reaction AlH3(N(CH3)3)* → AlH2(N(CH3)3)* + H* on Al-terminated θ-CuAl2(001) precovered with 0.5 iPr-amd per nm², 1.83 nm² cell, iPr-amd: N,N'-diisopropylacetamidinate | r2SCAN+rVV10//rev-vdW-DF2 (remark: the same calculation in rev-vdW-DF2 missed its lab check on clean surfaces' barriers; the clean surface's cell may differ in width) | E_TS(covered) − E_TS(clean), both relative to the gas phase: 0.20 eV
bond-breaking step CH3CH2OH* → CH3CH2O* + hydrogen adatom on ruthenium (0001) with a preadsorbed CH2CHCHCH2 density of 2.0 nm⁻², cell cross-section 1.02 nm^2 | optB88-vdW//rev-vdW-DF2 (remark: the same calculation in rev-vdW-DF2 missed its lab check on clean surfaces' barriers; it binds differently on the clean surface) | E_TS(covered) − E_TS(clean), both relative to the gas phase: -0.05 eV
reaction N2H4* → 2 NH2* on Ir(111) precovered with 1.9 (EtCp) per nm², cell cross-section 1.61 nm^2 | rev-vdW-DF2 (remark: this method missed its lab check on clean surfaces' barriers; the clean surface's cell may differ in width) | E_TS(covered) − E_TS(clean), both relative to the gas phase: 0.56 eV
reaction SiH2Cl2* → SiH2Cl* + Cl* on Si-terminated IrSi(011) (axes b < a < c) precovered with 8.9 Cl per nm², cell cross-section 1.57 nm^2 | RPBE//rev-vdW-DF2 (remark: the layer rearranges into a higher form than its reference, and a lower one may exist; the clean surface's value is doubtful) | E_TS(covered) − E_TS(clean), both relative to the gas phase: 2.04 eV
the reaction TiCl* → Ti* + Cl* on Al-terminated Al3Ti(110) precovered with 10.7 C per nm², 1.4 nm² cell | RPBE//rev-vdW-DF2 (remark: the layer has a lower arrangement that the search missed; the surface itself rearranges; may include a further rebuilding of the surface) | E_TS(covered) − E_TS(clean), both relative to the gas phase: -2.87 eV
reaction SiH4* → SiH3* + H* on Si-terminated PtSi(011) (axes b < a < c) precovered with 10.1 F per nm², cell cross-section 1.58 nm^2 | r2SCAN+rVV10//rev-vdW-DF2 (remark: the same calculation in rev-vdW-DF2 missed its lab check on clean surfaces' barriers; the layer has a lower arrangement that the search missed; the surface itself rearranges; counts from the reactant's rearranged layer; the top may be too high, as its layer is in a higher form than the reactant's; may include a further rebuilding of the surface; the barrier may be too low, as DFT didn't follow the whole path; it binds differently on the clean surface) | E_TS(covered) − E_TS(clean), both relative to the gas phase: 0.61 eV
the reaction HCOOH* → CHOH* + O* on Rh(111) precovered with 2.5 Me-amd per nm², 1.57 nm² cell, Me-amd: N,N'-dimethylacetamidinate | optB88-vdW//rev-vdW-DF2 (remark: the same calculation in rev-vdW-DF2 missed its lab check on clean surfaces' barriers; the barrier may be too high, as the path starts above the reactants' lowest state; the clean surface's value is doubtful; the clean surface's cell may differ in width) | E_TS(covered) − E_TS(clean), both relative to the gas phase: -0.16 eV
CH3OH* → CH2OH* + H* on acac-precovered Mo(110) (2.3 acac/nm²), 1.75 nm² cell, acac: acetylacetonate | rev-vdW-DF2 (remark: this method missed its lab check on clean surfaces' barriers; the layer has a lower arrangement that the search missed; the barrier may be too high, as the path starts above the reactants' lowest state; the clean surface's cell may differ in width) | E_TS(covered) − E_TS(clean), both relative to the gas phase: 0.41 eV
elementary step SiH3N(CH3)2* → N(CH3)2* + SiH3* on the Si-terminated tetragonal WSi2(112) slab bearing 4.8 CH3 species per nm², cell cross-section 1.24 nm^2 | r2SCAN+rVV10//rev-vdW-DF2 (remark: the same calculation in rev-vdW-DF2 missed its lab check on clean surfaces' barriers; the layer rearranges into a higher form than its reference, and a lower one may exist; it binds differently on the clean surface) | E_TS(covered) − E_TS(clean), both relative to the gas phase: 1.47 eV
reaction Ru(acac)2(CO)2* → Ru(CH3C(O)CC(CH3)O)(acac)(CO)2* + H* on Al-terminated RuAl(100) precovered with 14.9 Al per nm², 1.61 nm² cell, acac: acetylacetonate | rev-vdW-DF2 (remark: this method missed its lab check on clean surfaces' barriers; the layer is metastable; the clean surface was searched harder than the layer; it binds differently on the clean surface) | E_TS(covered) − E_TS(clean), both relative to the gas phase: 3.30 eV
the reaction H2* → 2 H* on Ru/Si-terminated CsCl-type RuSi(110) precovered with 6.2 P per nm², 0.97 nm² cell | r2SCAN+rVV10//rev-vdW-DF2 (remark: the same calculation in rev-vdW-DF2 missed its lab check on clean surfaces' barriers; it binds differently on the clean surface) | E_TS(covered) − E_TS(clean), both relative to the gas phase: 0.98 eV
SiH3N(CH3)2* → SiH2N(CH3)2* + H* over Si-terminated NiSi2(111) in the presence of 3.5 N(CH3)2 per nm², cell cross-section 1.15 nm^2 | optB88-vdW//rev-vdW-DF2 (remark: the same calculation in rev-vdW-DF2 missed its lab check on clean surfaces' barriers; it binds differently on the clean surface) | E_TS(covered) − E_TS(clean), both relative to the gas phase: 0.90 eV